DFT results

When In2NbO8Ta [P2, #3] (+1.5% biaxial strain in the (010) plane) is calculated with PET-OMAD-S (machine-learned potential), the total energy per atom referenced to zero strain is 4.512 meV per atom and the mean in-plane stress σ_∥ (positive = tensile) is 3.985 GPa.
When ε-indium monoselenide [P-6m2, #187] (+1.12% shear strain between [1-100] and [0001]) is calculated with PET-OMAD-S+D3(BJ) (machine-learned potential), the total energy per atom referenced to zero strain is 0.183 meV per atom and the shear component of the stress tensor is 0.181 GPa.